| Compound | System | Method | Remark | E(heaped or upright) − E(flat-lying) [eV] |
|---|---|---|---|---|
| Pd_6/β-Si3N4(0001) (bare surface) | unreacted with the surface | rev-vdW-DF2 | the same calculation in r2SCAN+rVV10 missed its lab check; a larger cell may hold a lower, longer shape; the surface is metastable, as it has a lower form; the flat form isn't level | 1.78 |
| Sn6 supported on trimethylsilylated α-cristobalite SiO2(101) with OSiMe3 and OH surface densities of 2.4 and 2.4 nm⁻², respectively | unreacted with the surface | DFT (PBEsol) | the same calculation in r2SCAN+rVV10 missed its lab check; may include a change of the surface itself; the flat form isn't level | -1.60 |
| clean RuO2(110) surface with an adsorbed Au_2 cluster | unreacted with the surface | RPBE | the same calculation in r2SCAN+rVV10 missed its lab check; the slab's magnetism may be an artefact | 0.86 |
| In_5 on W(110)-(2×1)-O (0.5 ML, threefold hollow sites) | unreacted with the surface | r²SCAN+rVV10 | this method missed its lab check; a larger cell may hold a lower, longer shape; the flat form isn't level | 0.45 |
| Mg_5 cluster on Ru(0001) fully covered with H occupying the fcc hollow sites | unreacted with the surface | DFT (PBEsol) | the same calculation in r2SCAN+rVV10 missed its lab check | 0.72 |
| a 4-atom Bi cluster on hydroxylated monoclinic HfO2(-111), with 2.3 terminal OH and 2.3 bridging OH per nm² | unreacted with the surface | rev-vdW-DF2 | the same calculation in r2SCAN+rVV10 missed its lab check; the flat form isn't level | -0.95 |
| Sb_6/1T-PtSe2 (monolayer) | unreacted with the surface | HSE06+D3(BJ)//r²SCAN+rVV10 | the same calculation in r2SCAN+rVV10 missed its lab check; the flat form isn't level | -1.67 |
| adsorbed Mg3 cluster on fully H-capped 4H-SiC(0001) (one Si–H bond per top-layer Si) | unreacted with the surface | DFT (PBEsol) | the same calculation in r2SCAN+rVV10 missed its lab check | 0.18 |
| Re_4 cluster on α-Al2O3(0001) hydroxylated with 15.3 bridging OH per nm² | unreacted with the surface | r²SCAN+rVV10 | this method missed its lab check; the flat form isn't level | -0.08 |
| a 4-atom Sn cluster on bare wurtzite ZnO(10-10) | unreacted with the surface | rev-vdW-DF2 | the same calculation in r2SCAN+rVV10 missed its lab check | 0.79 |
| Zn6 cluster on Ir(111) | unreacted with the surface | RPBE | the same calculation in r2SCAN+rVV10 missed its lab check | 0.63 |
| Co_4 on TiN(111) terminated by a complete O layer in the sites of the next N layer, with one-third of the O atoms carrying H | unreacted with the surface | r²SCAN+rVV10 | this method missed its lab check; rests on an intact structure that is metastable against reacting with the surface; an idealized termination | -1.11 |